| formula | symmetry | functional | principal component of the electric field gradient at the cesium site [×10²¹ V/m²] | EFG asymmetry parameter η at the Cs site | abs(CQ) for Cs [MHz] | highest-frequency Cs NQR line [MHz] | principal component of the electric field gradient at the boron site [×10²¹ V/m²] |
|---|---|---|---|---|---|---|---|
| Cs3Zr7BCl20 | R-3c | r2SCAN+rVV10 | -2.39 | 0.78 | 0.198 | 0.040 | 0.00 |